Computed values

| compound | case | functional | remark | net charge on C from ground-state IAO population analysis [e] |
|---|---|---|---|---|
| nitrided SiO2 on the polar faces of 4H-SiC | C atom (bonded to 4 Si at 1.78 to 1.88 Å; 3.5 Å from the defect's centre; 1.6 Å into the 4H-SiC from the interface at the Si face (0001) of 4H-SiC) at interstitial H (charge +1; 1.6 Å into the amorphous SiO2 from the interface at the Si face (0001) of 4H-SiC) in a stack | HSE06 | one small model of the interface | -1.09 |